DFT results

* Zr4CoCuP2 (Pm): r2SCAN field gradient Vzz (Co) -2.52 ×10²¹ V/m², field gradient's asymmetry (Co) 0.51, quadrupole coupling size (Co) 25.6 MHz, highest NQR line (Co) 5.34 MHz, field gradient Vzz (Cu) 3.13 ×10²¹ V/m², field gradient's asymmetry (Cu) 0.60